First-principles data

* Ra2ZrSnO6 (Fm-3m), +2% biaxial strain in the (001) plane, other dimensions held: r2SCAN+D3(BJ) mean electronic relative permittivity 4.415, long-wavelength refractive index (mean over directions) 2.101, birefringence (extraordinary less ordinary index) -0.001
* Ba1 O4 S1 (No. 141): EV93 mean electronic relative permittivity 2.606, long-wavelength refractive index (mean over directions) 1.614, birefringence (extraordinary less ordinary index) 0.097; vs measured: Ba1 O4 S1 (barite, Pnma): refractive index 1.65 (at 589 nm, birefringent); Ba1 O4 S1 (baryte, Pnma): size of the birefringence 0.012 (single crystal, at 589 nm)
* Mg2 N2 O1 S1 Sc2 (No. 139): r2SCAN (remark: doubtful: two programs disagree under PBEsol) mean electronic relative permittivity 6.970, long-wavelength refractive index (mean over directions) 2.640
* Cs3 Nb2 O8 Y1 (No. 164): r2SCAN+D3(BJ) mean electronic relative permittivity 3.193, long-wavelength refractive index (mean over directions) 1.787, birefringence (extraordinary less ordinary index) -0.007
* O8 Sc1 V2 Y1 (No. 82): PBEsol mean electronic relative permittivity 5.636, long-wavelength refractive index (mean over directions) 2.374, birefringence (extraordinary less ordinary index) -0.136
* Co4P4Se3S (R3): PBEsol+U mean electronic relative permittivity 19.14, long-wavelength refractive index (mean over directions) 4.375
* Cd3 Pb1 Te4 (No. 8): PBEsol (remark: doubtful) mean electronic relative permittivity 11.04, long-wavelength refractive index (mean over directions) 3.322
* O8 Ti1 Zn6 (No. 225), -0.75% uniaxial strain along [111]: r2SCAN+D3(BJ)-ATM mean electronic relative permittivity 4.701, long-wavelength refractive index (mean over directions) 2.168, birefringence (extraordinary less ordinary index) -0.008